Simulation summary

| Compound | Case | Method | Diagonal element of the isotropic on-site force-constant matrix of Ta [eV/Å²] |
|---|---|---|---|
| GaAs | Ta in an interstitial position, charge +2, 3 unpaired electrons | r2SCAN | 8.6 |